Calculated properties

* C18H12N4 in P-1: r²SCAN+D3(BJ) (remark: doubtful: the cell isn't fully relaxed) mean electron mass 1.35 electron masses
* Cd3Mg2Te5 in R3m, +0.8% biaxial strain in the (0001) plane: DFT-LDA mean electron mass 0.08 electron masses
* CO2 (carbon dioxide) in P4_2/mnm, at 1.5 GPa: rev-vdW-DF2 mean electron mass 0.78 electron masses
* ZnTiH6 in Fm-3m: TASK (remark: doubtful) mean electron mass 2.83 electron masses
* C3H6N8 in P-1, +1% biaxial strain in the (001) plane: rVV10 (remark: doubtful) mean electron mass 4.39 electron masses
* Li6PO5F in F-43m: HSE06 hybrid DFT mean electron mass 0.65 electron masses
* ordered BeS0.5Se0.5 in I-42d: GLLB-SC (remark: doubtful) mean electron mass 0.36 electron masses
* CaInAlSe4 in I-4, +2% biaxial strain in the (100) plane, other dimensions held: r2SCAN meta-GGA mean electron mass 0.33 electron masses
* ordered ZnS0.5Se0.5 in P3m1: DFT (PBEsol) mean electron mass 0.14 electron masses
* LuNiF5 in C2/c: r2SCAN meta-GGA (remark: doubtful) mean electron mass 4.05 electron masses
* ordered In0.5Al0.5P in P3m1, on the lattice of InAlAs2: AK13 mean electron mass 0.21 electron masses
* MoCl6 in P-31m, at 0.5 GPa: mBJ mean electron mass 1.62 electron masses